Computed values

Compound, Symmetry, Theory, Bulk modulus K [GPa]
InSnS3, P-31m, r2SCAN+rVV10, 32
Ba2O(OH)2, No. 12, DFT (r2SCAN), 58
Ag16In15NbTe24Se8, P1, r2SCAN+rVV10, 47
Ba3Ru2O9, No. 166, r2SCAN+U, 106
Ba7Mo4O19, C2/m, DFT (r2SCAN), 84
Sc5Ru4Au, No. 123, DFT (PBEsol), 148
Pd3AuSn2, No. 164, DFT (r2SCAN), 138
Zr2BS, P63/mmc, DFT (PBEsol), 155
Ba4SnSb4, P42/nmc, r2SCAN+rVV10, 33
ZnAlON, No. 31, r2SCAN+rVV10, 182
Cu16Mg8Sn7RuTe32, No. 121, r2SCAN+rVV10, 51
Sc2Mn3Ir, No. 12, DFT (r2SCAN), 101
Ca2VWO6, No. 14, DFT (r2SCAN), 167
bismuth zinc oxyborate (Bi2ZnB2O7), No. 32, DFT (r2SCAN), 103
Ba16CrGe16Si15, No. 146, DFT (r2SCAN), 51
AgMgGaTe3, No. 122, DFT (r2SCAN), 42